Relaxed structures from a DFT study of a Ga vacancy near the interface of HfO2 on GaAs(110)

They can include metastable forms and reference structures, such as a clean host or a free molecule. Learned potentials proposed many of the starting structures, and made any amorphous part.

A periodic cell (As48Ga47H4Hf39O78, charge +2, net moment 1 μB), relaxed in HSE06:
216
Lattice="11.3358 0 0 0 12.0234 0 -0.0142 0.5917 27.5038" pbc="T T T"
Ga 8.181 2.272 0.072
As 1.238 0.127 0.274
As 6.892 4.377 0.28
Ga 2.831 2.055 0.42
As 1.326 4.033 0.437
Ga 8.664 10.367 0.439
Ga 2.582 10.147 0.539
Ga 8.496 6.165 0.625
As 1.27 8.064 0.714
As 7.296 8.317 0.656
Ga 2.619 6.024 0.778
Ga 5.852 0.211 2.206
As 9.807 2.175 2.186
Ga 11.333 0.217 2.345
As 4.303 2.128 2.405
Ga 11.309 4.08 2.445
Ga 5.677 4.172 2.396
As 4.249 10.258 2.365
As 4.322 6.199 2.481
Ga 5.659 8.238 2.497
As 9.929 10.259 2.528
As 9.962 6.147 2.56
Ga 11.233 8.23 2.661
Ga 8.524 2.158 4.294
As 1.458 0.179 4.378
As 7.064 0.169 4.356
Ga 2.954 2.169 4.433
As 7.085 4.149 4.414
As 1.47 4.158 4.4
Ga 2.88 6.2 4.45
Ga 8.492 6.141 4.492
As 7.12 8.226 4.459
As 1.491 8.266 4.51
As 3.018 10.271 4.547
Ga 8.512 10.259 4.497
As 9.958 2.173 6.312
Ga 0.038 0.164 6.429
Ga 5.711 4.128 6.439
Ga 0.049 4.177 6.389
As 9.97 6.198 6.443
Ga 5.663 12.116 6.37
As 4.277 2.126 6.476
As 4.262 6.17 6.486
Ga 5.916 7.919 6.498
Ga 0.033 8.231 6.508
As 9.945 10.207 6.483
Ga 8.538 2.168 8.333
As 1.469 4.195 8.378
As 7.114 4.174 8.438
As 7.11 12.171 8.357
As 1.403 0.236 8.479
Ga 2.886 2.196 8.486
Ga 2.898 6.178 8.537
Ga 8.558 6.167 8.457
As 1.445 8.155 8.504
As 7.142 8.218 8.529
Ga 8.577 10.221 8.517
Ga 2.627 10.228 8.817
As 9.983 2.214 10.323
Ga 0.087 4.197 10.376
Ga 5.662 4.175 10.449
Ga 5.711 12.234 10.357
As 4.252 2.168 10.497
As 4.274 6.194 10.545
As 9.942 6.164 10.46
Ga 5.652 8.202 10.49
As 4.268 10.232 10.536
As 10.011 10.168 10.517
Ga 0.043 8.139 10.564
Ga 0.015 12.224 10.582
As 7.301 12.201 12.213
Ga 8.515 2.295 12.258
As 1.534 4.176 12.335
As 7.04 4.198 12.444
Ga 8.391 6.217 12.372
As 7.045 8.238 12.462
Ga 8.579 10.136 12.513
Ga 2.914 2.142 12.603
As 1.458 8.114 12.577
Ga 2.715 10.215 12.556
Ga 2.976 6.144 12.685
As 1.365 12.247 12.656
Ga 5.687 12.121 13.937
As 10.028 2.368 14.198
Ga 0.002 4.524 14.158
As 9.674 6.254 14.409
Ga 11.172 8.21 14.43
As 4.187 10.239 14.413
Ga 5.697 4.17 14.54
Ga 5.662 8.25 14.516
As 4.353 2.072 14.562
As 9.791 10.209 14.673
Ga 11.104 12.253 14.652
As 4.314 6.195 14.754
H 8.971 2.444 15.278
O 1.185 5.115 15.401
O 6.467 11.701 15.602
H 6.635 8.479 15.716
O 7.01 4.142 15.959
O 0.391 8.049 16.309
O 0.066 0.751 16.512
Hf 4.359 11.959 16.632
Hf 8.314 5.639 16.744
Hf 1.552 6.284 16.838
O 8.649 7.9 17.21
O 9.036 3.836 17.315
Hf 10.223 9.078 17.342
O 6.516 6.317 17.435
Hf 7.222 11.634 17.389
O 3.064 1.225 17.459
O 5.842 1.214 17.472
O 2.724 10.786 17.479
Hf 6.909 2.886 17.627
O 3.223 7.511 17.626
O 8.517 1.331 17.689
Hf 10.371 2.36 17.66
O 2.875 4.944 17.707
O 5.357 10.536 17.777
O 8.963 10.67 17.805
O 5.077 3.806 17.858
O 0.202 5.557 18.027
Hf 4.623 5.959 18.016
Hf 1.285 12.226 18.06
O 1.066 2.486 18.205
Hf 3.19 3.048 18.385
Hf 3.686 9.321 18.474
O 8.702 5.973 18.745
O 0.039 10.448 18.678
Hf 7.406 7.588 18.93
O 10.803 0.962 19.131
O 10.626 7.958 19.052
O 5.26 7.772 19.231
O 7.249 11.806 19.487
Hf 10.533 5.945 19.639
Hf 9.321 11.717 19.593
O 7.138 3.237 19.662
O 10.404 3.484 19.673
O 2.137 9.097 19.861
O 7.666 9.291 19.88
O 1.921 0.702 19.985
O 4.319 2.165 20.045
O 2.229 3.773 20.048
O 4.887 5.249 19.988
O 4.19 10.381 20.215
Hf 0.706 2.429 20.437
Hf 0.148 9.18 20.372
Hf 6.261 10.5 20.642
O 7.229 6.833 20.824
Hf 8.759 3.409 20.926
O 8.927 1.27 20.971
Hf 5.508 3.472 20.966
O 0.652 6.387 21.042
O 10.108 10.618 21.082
Hf 3.478 0.606 21.242
O 9.387 5.3 21.224
Hf 5.24 6.825 21.25
O 3.272 7.084 21.453
Hf 2.256 5.174 21.56
O 5.411 12.126 21.607
O 10.038 8.06 21.673
Hf 3.105 9.18 21.736
O 5.269 8.845 21.88
O 0.147 1.299 22.086
O 0.891 3.702 22.12
O 7.198 4.343 22.112
O 4.088 4.28 22.249
O 1.124 8.931 22.229
O 7.505 10.856 22.343
O 2.876 1.872 22.599
Hf 8.156 6.267 22.573
O 3.047 11.075 22.566
O 5.913 2.329 22.718
Hf 9.175 9.589 22.726
Hf 9.649 0.917 22.863
O 9.293 3.003 22.855
Hf 0.178 7.255 23.043
O 5.853 6.522 23.176
O 7.729 8.273 23.329
O 1.758 5.909 23.378
Hf 6.243 12.28 23.4
O 9.966 6.071 23.617
Hf 0.943 2.413 23.74
O 10.01 11.155 23.79
Hf 5.799 8.667 23.904
O 3.517 8.855 23.945
O 7.891 1.147 24.046
Hf 4.204 3.045 23.963
Hf 7.563 3.19 23.993
O 10.234 8.612 24.17
O 5.523 10.616 24.312
O 4.577 0.96 24.49
O 7.791 5.323 24.472
O 10.704 1.455 24.61
Hf 3.409 11.385 24.552
O 1.7 12.428 24.672
O 2.406 3.223 24.848
O 3.981 5.053 24.78
O 0.163 4.243 24.906
O 5.897 3.553 25.019
Hf 5.791 5.699 25.166
O 0.86 7.287 25.166
Hf 2.007 5.258 25.271
O 0.934 9.871 25.349
Hf 9.789 5.096 25.364
Hf 11.278 11.672 25.373
O 5.681 7.636 25.555
Hf 2.53 8.543 25.647
O 8.791 3.379 25.79
Hf 10.711 8.574 26.06
O 3.387 10.315 26.323
O 3.088 6.78 26.42
O 9.711 6.788 26.571
O 9.978 10.431 26.595
H 3.898 2.61 26.795
H 6.379 8.811 26.967
As 6.997 0.698 27.499

A periodic cell (As48Ga47H4Hf39O78, net moment 1 μB), relaxed in HSE06:
216
Lattice="11.3358 0 0 0 12.0234 0 -0.0142 0.5917 27.5038" pbc="T T T"
Ga 8.223 2.269 0.099
As 1.27 0.089 0.303
As 6.934 4.394 0.302
Ga 2.829 2.043 0.434
As 1.336 4.048 0.44
Ga 8.715 10.362 0.479
Ga 2.756 10.167 0.637
Ga 8.531 6.198 0.655
As 1.309 8.108 0.737
As 7.323 8.336 0.673
Ga 2.629 6.044 0.809
Ga 5.815 0.088 2.118
As 9.826 2.178 2.193
Ga 0.034 0.195 2.389
As 4.329 2.116 2.392
Ga 5.646 4.194 2.396
Ga 11.309 4.091 2.451
As 4.318 6.255 2.518
Ga 5.625 8.354 2.495
As 10.004 6.181 2.58
As 9.981 10.227 2.56
As 4.199 10.333 2.588
Ga 0.046 8.225 2.811
As 7.066 0.159 4.292
Ga 8.505 2.131 4.275
As 1.422 0.231 4.421
Ga 2.949 2.142 4.406
As 1.466 4.171 4.395
As 7.078 4.154 4.401
Ga 8.479 6.155 4.481
Ga 2.81 6.274 4.48
As 7.092 8.2 4.465
Ga 8.502 10.213 4.496
As 1.643 8.461 4.629
As 9.932 2.164 6.298
Ga 5.658 12.157 6.294
Ga 0.029 4.158 6.373
Ga 5.683 4.152 6.421
Ga 0.067 8.136 6.438
Ga 5.662 8.179 6.44
As 4.203 10.169 6.399
Ga 0.029 12.146 6.445
As 4.271 2.156 6.455
As 4.264 6.171 6.468
As 9.925 6.164 6.454
As 9.946 10.155 6.482
Ga 8.509 2.141 8.321
As 7.083 12.152 8.323
As 1.451 4.174 8.369
As 7.085 4.163 8.43
Ga 8.504 6.169 8.443
Ga 2.807 10.169 8.426
Ga 2.839 2.145 8.452
Ga 2.866 6.179 8.487
As 1.413 8.155 8.501
As 7.077 8.193 8.455
Ga 8.539 10.165 8.484
As 1.398 12.187 8.489
As 9.958 2.187 10.313
Ga 5.665 12.171 10.32
Ga 0.052 4.183 10.352
Ga 5.628 4.154 10.432
As 9.915 6.159 10.446
Ga 5.64 8.218 10.443
As 4.229 2.139 10.47
As 4.257 6.191 10.512
Ga 0.045 8.124 10.526
As 9.983 10.146 10.5
As 4.188 10.203 10.454
Ga 0.009 12.192 10.544
Ga 8.486 2.267 12.239
As 7.272 12.172 12.185
As 1.51 4.161 12.321
As 7.016 4.183 12.437
Ga 8.374 6.202 12.354
As 7.014 8.221 12.447
Ga 8.565 10.109 12.495
Ga 2.725 10.201 12.492
Ga 2.9 2.12 12.575
Ga 2.966 6.131 12.64
As 1.445 8.105 12.565
As 1.35 12.226 12.641
Ga 5.68 12.094 13.927
Ga 11.321 4.498 14.149
As 10.004 2.34 14.189
As 9.663 6.241 14.401
Ga 11.174 8.194 14.422
As 4.156 10.229 14.4
Ga 5.685 4.156 14.535
Ga 5.635 8.237 14.5
As 4.342 2.052 14.551
Ga 11.112 12.235 14.638
As 4.28 6.178 14.743
As 9.788 10.193 14.673
H 8.949 2.407 15.273
O 1.14 5.055 15.437
O 6.475 11.692 15.599
H 6.6 8.456 15.712
O 7.01 4.132 15.964
O 0.396 8.026 16.313
O 0.08 0.743 16.513
Hf 4.365 11.948 16.617
Hf 8.321 5.625 16.739
Hf 1.57 6.263 16.824
O 8.656 7.9 17.213
O 9.058 3.827 17.304
Hf 10.233 9.074 17.337
O 6.527 6.309 17.439
Hf 7.227 11.621 17.388
O 3.079 1.214 17.466
O 5.855 1.206 17.467
O 2.736 10.777 17.484
Hf 6.921 2.876 17.631
O 3.238 7.502 17.635
O 8.528 1.323 17.697
Hf 10.387 2.345 17.655
O 2.895 4.931 17.705
O 5.367 10.527 17.765
O 8.976 10.67 17.812
O 5.092 3.796 17.868
Hf 4.637 5.954 18.024
O 0.247 5.568 18.061
Hf 1.297 12.216 18.064
O 1.079 2.479 18.209
Hf 3.206 3.037 18.392
Hf 3.703 9.314 18.482
O 8.72 5.963 18.739
O 0.062 10.437 18.674
Hf 7.419 7.578 18.932
O 10.816 0.951 19.132
O 10.623 7.961 19.063
O 5.276 7.764 19.234
O 7.254 11.8 19.489
Hf 10.549 5.954 19.649
Hf 9.325 11.716 19.603
O 7.156 3.232 19.667
O 10.417 3.476 19.675
O 2.155 9.098 19.87
O 7.674 9.288 19.871
O 1.939 0.7 19.987
O 4.34 2.162 20.049
O 4.915 5.247 19.991
O 2.249 3.769 20.054
O 4.217 10.368 20.219
Hf 0.721 2.428 20.441
Hf 0.163 9.175 20.379
Hf 6.283 10.492 20.661
O 7.248 6.833 20.83
Hf 8.778 3.41 20.935
O 8.943 1.266 20.978
Hf 5.527 3.469 20.977
O 0.671 6.395 21.049
O 10.125 10.614 21.085
O 9.405 5.301 21.23
Hf 3.494 0.608 21.253
Hf 5.261 6.814 21.268
O 3.292 7.082 21.456
Hf 2.265 5.176 21.571
O 5.426 12.121 21.617
O 10.058 8.063 21.692
Hf 3.125 9.178 21.751
O 5.29 8.837 21.887
O 0.168 1.301 22.089
O 0.899 3.705 22.118
O 7.221 4.346 22.12
O 1.143 8.932 22.232
O 4.11 4.291 22.252
O 7.533 10.861 22.345
O 2.897 1.884 22.595
Hf 8.178 6.275 22.587
O 3.061 11.075 22.566
O 5.93 2.332 22.718
Hf 9.203 9.59 22.754
Hf 9.675 0.911 22.875
O 9.32 3.003 22.855
Hf 0.204 7.265 23.074
O 5.879 6.521 23.187
O 7.747 8.28 23.341
O 1.779 5.908 23.386
Hf 6.261 12.287 23.41
O 9.99 6.074 23.624
Hf 0.958 2.424 23.75
O 10.035 11.158 23.803
Hf 5.806 8.662 23.921
O 7.915 1.153 24.041
Hf 4.229 3.052 23.975
Hf 7.603 3.197 24.015
O 3.536 8.856 23.958
O 10.265 8.614 24.192
O 5.545 10.617 24.302
O 4.595 0.963 24.489
O 7.815 5.336 24.482
O 10.726 1.456 24.615
Hf 3.424 11.383 24.566
O 1.728 12.449 24.669
O 2.426 3.237 24.836
O 4.014 5.052 24.796
O 0.185 4.249 24.906
O 5.927 3.549 25.022
Hf 5.823 5.694 25.205
O 0.894 7.293 25.177
Hf 2.037 5.271 25.295
O 0.973 9.884 25.34
Hf 9.82 5.111 25.384
Hf 11.32 11.68 25.406
O 5.696 7.632 25.566
Hf 2.563 8.56 25.702
O 8.821 3.394 25.785
Hf 10.751 8.585 26.098
O 3.438 10.331 26.319
O 3.116 6.777 26.429
O 9.746 6.803 26.578
O 10.025 10.437 26.601
H 3.878 2.622 26.782
H 6.459 8.867 26.946
As 7.076 0.702 27.471

A periodic cell (As96Ga95H8Hf78O156, charge +3), relaxed in HSE06:
433
Lattice="11.3358 12.0234 0 -11.3358 12.0234 0 -0.0142 0.5917 27.5038" pbc="T T T"
As 7.033 12.123 0.008
Ga -3.135 14.286 0.073
Ga 8.193 14.298 0.088
As -10.084 12.123 0.303
As 1.247 12.144 0.276
As -4.436 16.39 0.28
As 6.906 16.401 0.283
As 1.338 4.025 0.436
Ga -2.658 10.362 0.436
Ga -8.499 14.056 0.428
Ga 2.831 14.079 0.414
As 1.335 16.06 0.438
Ga 2.587 10.14 0.539
Ga 8.691 10.36 0.47
Ga -2.814 6.162 0.622
As -4.002 8.302 0.64
Ga -8.677 10.145 0.564
Ga -2.837 18.177 0.63
As 1.283 8.056 0.716
As 7.31 8.315 0.668
As 1.289 20.097 0.722
Ga 2.631 6.013 0.78
Ga 2.632 18.053 0.787
As -1.507 2.176 2.173
Ga -5.484 12.202 2.187
Ga 5.824 12.239 2.188
As -1.522 14.193 2.186
Ga -0.008 12.231 2.34
Ga 0.033 0.228 2.399
Ga -0.013 4.091 2.447
As -7.022 10.241 2.363
As 4.25 10.242 2.373
As -7.03 14.135 2.411
As 4.31 14.166 2.398
Ga -0.019 16.091 2.448
Ga -5.654 16.17 2.398
Ga 5.682 16.221 2.401
As 4.336 6.187 2.483
Ga -5.63 8.243 2.492
Ga 5.672 8.222 2.506
As -1.407 10.254 2.534
As -1.364 18.157 2.55
As 4.326 18.235 2.494
As -1.367 22.268 2.546
As -1.366 6.144 2.569
Ga -0.099 8.23 2.658
Ga -0.065 20.22 2.701
As -4.259 12.195 4.345
As 7.13 12.182 4.305
Ga -2.805 14.162 4.293
Ga 8.566 14.222 4.284
As 1.477 4.18 4.406
Ga 2.888 6.205 4.444
Ga -8.448 10.242 4.395
As -9.888 12.245 4.421
As 1.452 12.187 4.38
Ga -8.398 14.196 4.435
Ga 2.944 14.172 4.407
As -4.244 16.16 4.416
As 1.473 16.154 4.402
As 7.093 16.181 4.416
Ga -2.848 6.17 4.499
As -4.229 8.196 4.492
As 7.145 8.21 4.462
As 1.498 8.275 4.515
Ga -2.853 10.222 4.492
Ga 8.569 10.223 4.528
As 3.004 10.264 4.541
Ga -2.819 18.135 4.492
Ga 2.875 18.198 4.474
As 1.489 20.226 4.551
As -1.385 2.19 6.334
As -1.376 14.189 6.319
Ga 0.052 4.19 6.396
As -1.365 6.199 6.449
As -7.075 10.208 6.428
Ga -5.635 12.186 6.372
Ga 0.022 12.172 6.435
Ga 5.996 12.6 6.36
Ga -5.619 16.137 6.446
Ga 0.053 16.182 6.396
Ga 5.713 16.239 6.444
Ga 0.064 0.208 6.455
As 4.254 6.142 6.494
Ga 5.997 7.778 6.506
Ga -5.651 8.212 6.475
Ga 0.019 8.237 6.516
As -1.41 10.203 6.485
As -7.062 14.176 6.477
As 4.248 14.223 6.478
As -1.374 18.196 6.464
As 4.281 18.218 6.484
Ga 0.061 20.199 6.532
As -1.333 22.224 6.491
Ga -2.793 14.18 8.348
As 1.471 4.184 8.387
As -4.216 12.185 8.367
As 7.151 12.172 8.414
Ga 8.56 14.242 8.364
As 1.475 16.214 8.384
As 7.11 16.217 8.45
Ga -2.801 6.21 8.455
As 1.428 8.132 8.517
As -4.235 8.206 8.473
As 7.157 8.207 8.544
Ga -8.479 10.214 8.452
Ga -2.797 10.19 8.518
Ga 8.627 10.19 8.497
As -9.909 12.206 8.498
As 1.393 12.252 8.488
Ga -8.471 14.184 8.487
Ga 2.875 14.212 8.528
As -4.222 16.187 8.452
Ga -2.766 18.161 8.48
Ga 2.89 18.217 8.51
As 1.468 20.207 8.521
Ga 2.896 6.16 8.555
Ga 2.561 10.206 8.889
As -1.338 2.207 10.344
As -1.354 14.241 10.336
Ga 0.082 4.205 10.38
Ga -5.648 12.188 10.354
Ga 5.685 12.241 10.382
Ga 0.091 16.218 10.382
As -1.407 6.162 10.459
Ga -5.678 8.244 10.464
Ga 5.655 8.186 10.5
As -7.127 10.224 10.476
As -1.34 10.163 10.516
As 4.266 10.221 10.541
As -7.085 14.173 10.494
As 4.257 14.208 10.518
Ga -5.679 16.173 10.455
Ga 5.656 16.231 10.454
As -1.373 18.194 10.473
As 4.272 18.243 10.532
Ga 0.082 20.167 10.543
As -1.313 22.188 10.523
As 4.278 6.181 10.556
Ga 0.024 8.132 10.578
Ga -11.286 12.213 10.558
Ga -0.004 12.219 10.594
As -4.043 12.19 12.208
As 7.306 12.195 12.212
As 1.535 4.167 12.339
Ga -2.831 14.303 12.264
Ga 8.513 14.32 12.261
As 1.541 16.202 12.342
Ga -2.951 6.222 12.375
As -4.295 16.217 12.449
Ga -2.934 18.228 12.372
As -4.303 8.239 12.46
As 7.053 8.231 12.466
Ga -2.764 10.128 12.518
Ga 8.59 10.126 12.509
Ga -8.59 10.213 12.507
As 7.037 16.223 12.451
As 1.457 8.107 12.582
Ga 2.713 10.207 12.57
Ga -8.417 14.151 12.598
Ga 2.908 14.164 12.62
As 1.465 20.143 12.581
Ga 2.973 6.133 12.691
As -9.965 12.235 12.655
As 1.364 12.24 12.66
Ga 2.986 18.177 12.669
Ga -5.649 12.106 13.938
Ga 5.695 12.115 13.941
As -1.307 2.356 14.203
Ga 0.001 4.513 14.159
As -1.309 14.381 14.202
Ga 0.002 16.537 14.16
As -1.66 6.248 14.409
Ga -0.162 8.201 14.435
As -7.165 10.239 14.41
As 4.196 10.233 14.418
As -1.656 18.274 14.413
Ga -0.151 20.23 14.429
Ga 5.665 8.238 14.517
Ga -5.679 8.257 14.518
Ga -5.636 16.181 14.542
Ga 5.698 16.196 14.546
Ga 11.122 12.244 14.644
As -6.98 14.088 14.564
As 4.362 14.09 14.569
As -1.54 10.202 14.68
Ga -0.228 12.244 14.655
As -1.539 22.228 14.677
As 4.315 6.186 14.759
As 4.309 18.219 14.756
H -2.358 14.451 15.291
H 8.977 14.451 15.289
O 1.176 5.095 15.415
O 1.172 17.103 15.426
O -4.857 11.692 15.602
O 6.48 11.695 15.604
H -4.711 8.475 15.727
H 6.635 8.469 15.721
O -4.32 16.156 15.963
O 7.017 16.161 15.963
O 0.4 8.038 16.314
O 0.399 20.062 16.314
O 0.076 0.744 16.513
O 0.076 12.769 16.516
Hf -6.972 11.949 16.625
Hf 4.369 11.953 16.634
Hf -3.013 5.632 16.746
Hf -3.014 17.651 16.744
Hf 1.562 6.273 16.839
Hf 1.565 18.297 16.835
O -2.678 7.895 17.214
O -2.679 19.92 17.212
O -2.288 3.829 17.316
Hf -1.104 9.073 17.342
O -2.289 15.85 17.315
Hf -1.105 21.095 17.342
O -4.809 6.311 17.44
Hf -4.112 11.621 17.39
Hf 7.233 11.627 17.392
O -4.811 18.333 17.438
O -8.605 10.778 17.483
O 2.736 10.78 17.482
O -8.263 13.239 17.463
O -5.483 13.229 17.47
O 3.074 13.242 17.465
O 5.853 13.231 17.475
O 3.234 7.503 17.631
Hf -4.417 14.899 17.631
Hf 6.92 14.904 17.631
O 3.234 19.529 17.632
Hf -0.954 2.35 17.658
O 2.887 4.934 17.709
O -2.807 13.343 17.702
O 8.526 13.348 17.692
Hf -0.954 14.374 17.661
O 2.888 16.96 17.709
O -5.972 10.528 17.774
O 5.368 10.53 17.777
O -2.367 10.662 17.812
O 8.974 10.666 17.811
O -6.248 15.821 17.864
O 5.088 15.822 17.863
O 0.22 5.553 18.042
Hf 4.633 5.952 18.02
O 0.226 17.583 18.045
Hf 4.634 17.979 18.019
Hf -10.042 12.219 18.062
Hf 1.295 12.219 18.064
O 1.075 2.479 18.208
O 1.076 14.503 18.21
Hf -8.135 15.062 18.387
Hf 3.201 15.066 18.389
Hf -7.641 9.316 18.478
Hf 3.698 9.314 18.476
O -2.623 5.966 18.747
O 0.055 10.44 18.673
O -2.623 17.988 18.744
O 0.049 22.465 18.683
Hf -3.919 7.581 18.933
Hf -3.919 19.603 18.93
O -0.702 7.954 19.056
O -0.521 12.978 19.135
O 10.811 12.979 19.133
O -0.709 19.98 19.059
O -6.065 7.765 19.235
O 5.271 7.764 19.234
O -4.084 11.799 19.491
O 7.259 11.8 19.491
Hf -0.793 5.943 19.645
Hf -2.013 11.717 19.593
Hf 9.33 11.71 19.6
Hf -0.791 17.97 19.644
O -0.922 3.476 19.677
O -4.188 15.254 19.665
O 7.151 15.253 19.666
O -0.922 15.5 19.675
O 2.149 9.092 19.863
O -3.663 9.284 19.886
O 7.674 9.285 19.878
O 2.147 21.116 19.866
O -9.406 12.719 19.987
O 1.932 12.718 19.988
O -7.005 14.181 20.048
O 4.33 14.183 20.049
O -6.437 17.266 19.992
O 4.899 17.266 19.991
O 2.241 3.766 20.051
O 2.241 15.792 20.052
O -7.135 10.375 20.219
O 4.203 10.371 20.217
Hf 0.716 2.423 20.44
Hf 0.158 9.177 20.372
Hf 0.716 14.448 20.439
Hf 0.157 21.198 20.377
Hf -5.064 10.493 20.65
Hf 6.273 10.492 20.646
O -4.096 6.825 20.827
O -4.095 18.852 20.827
Hf -2.565 3.402 20.933
Hf -2.565 15.43 20.928
O 0.664 6.38 21.047
O -2.402 13.289 20.973
O 8.937 13.286 20.98
Hf -5.817 15.489 20.97
Hf 5.519 15.491 20.97
O 0.663 18.409 21.048
O -1.22 10.614 21.079
O -1.217 22.636 21.09
O -1.939 5.293 21.229
Hf -7.848 12.622 21.244
Hf 3.488 12.626 21.246
O -1.938 17.32 21.227
Hf 5.253 6.819 21.254
Hf 5.252 18.842 21.254
O 3.283 7.078 21.456
O 3.282 19.101 21.454
Hf 2.267 5.166 21.564
O -5.916 12.118 21.615
O 5.421 12.118 21.61
Hf 2.265 17.194 21.564
O -1.285 8.055 21.674
Hf 3.116 9.174 21.738
O -1.288 20.079 21.683
Hf 3.115 21.197 21.742
O -6.057 8.838 21.883
O 5.281 8.839 21.883
O 0.157 1.293 22.09
O 0.903 3.695 22.123
O 0.158 13.319 22.088
O 0.899 15.722 22.122
O -4.126 16.363 22.116
O 7.209 16.359 22.117
O 1.135 8.925 22.229
O 1.134 20.95 22.234
O 7.517 10.849 22.346
O -3.816 10.854 22.345
O -7.236 16.297 22.252
O 4.098 16.299 22.251
Hf -3.17 6.261 22.578
O -8.282 11.069 22.568
O 3.057 11.069 22.567
O -8.446 13.888 22.602
O 2.886 13.893 22.601
Hf -3.167 18.288 22.577
Hf -2.15 9.583 22.727
O -5.41 14.348 22.719
O 5.923 14.346 22.721
Hf -2.146 21.609 22.74
O -2.032 2.997 22.862
Hf -1.675 12.935 22.863
Hf 9.663 12.933 22.873
O -2.029 15.022 22.855
Hf 0.191 7.249 23.046
Hf 0.191 19.276 23.054
O -5.47 6.514 23.18
O -5.471 18.542 23.18
O -3.597 8.269 23.33
O -3.594 20.293 23.335
O 1.771 5.902 23.381
Hf -5.081 12.276 23.407
Hf 6.253 12.274 23.403
O 1.771 17.929 23.382
O -1.358 6.065 23.62
O -1.357 18.089 23.62
Hf 0.956 2.406 23.745
Hf 0.951 14.437 23.744
O -1.311 11.149 23.788
O -1.315 23.174 23.803
Hf -5.531 8.659 23.909
Hf 5.81 8.661 23.909
O -7.809 8.845 23.948
O 3.529 8.852 23.948
O -3.43 13.168 24.046
Hf -7.117 15.063 23.968
Hf 4.214 15.064 23.966
Hf -3.755 15.211 23.998
Hf 7.574 15.206 24.001
O 7.9 13.164 24.052
O -1.091 8.606 24.171
O -1.09 20.629 24.181
O -5.801 10.61 24.309
O 5.535 10.61 24.315
O -3.534 5.316 24.476
O -6.745 12.98 24.494
O 4.587 12.976 24.491
O -3.532 17.346 24.476
O -0.619 1.45 24.617
Hf -7.916 11.381 24.555
Hf 3.418 11.378 24.554
O -0.621 13.473 24.611
O -9.624 12.427 24.677
O 1.714 12.425 24.673
O 2.42 3.219 24.846
O 3.995 5.047 24.785
O 3.994 17.07 24.784
O 0.177 4.234 24.905
O 2.417 15.242 24.85
O 0.176 16.262 24.906
O -5.423 15.572 25.019
O 5.908 15.567 25.024
O 0.876 7.284 25.165
Hf -5.53 17.716 25.175
Hf 5.804 17.715 25.175
O 0.871 19.303 25.172
Hf 2.021 5.251 25.275
O 0.95 9.866 25.347
Hf 2.021 17.28 25.277
Hf -1.533 5.085 25.366
Hf -0.045 11.666 25.373
Hf -1.532 17.121 25.37
O 0.943 21.893 25.351
Hf -0.041 23.694 25.393
O -5.645 7.628 25.558
O 5.693 7.631 25.56
Hf 2.543 8.537 25.651
Hf 2.541 20.564 25.66
O -2.536 3.371 25.797
O -2.527 15.403 25.788
Hf -0.611 8.568 26.062
Hf -0.61 20.596 26.076
O -7.93 10.312 26.313
O 3.401 10.311 26.326
O 3.103 6.775 26.422
O 3.101 18.798 26.422
O -1.597 6.773 26.568
O -1.335 10.428 26.591
O -1.618 18.811 26.577
O -1.348 22.45 26.608
H -7.44 14.625 26.792
H 3.906 14.622 26.797
H -4.92 8.809 26.951
H 6.391 8.821 26.98
As -4.312 12.725 27.49
